DFT results

MnO [R-3m], -1.2% biaxial strain in the (0001) plane by PBEsol+U => largest spin moment on one atom 4.424 μB [measured: unstrained MnO (NaCl type, rhombohedrally distorted, R-3m): ordered moment = 4.7 μB (for Mn)]
C₅H₅ClIAs [P2₁/m, monoclinic], under 1 GPa pressure by PBEsol+D3(BJ) (remark: doubtful) => electron effective mass 1.63 m_e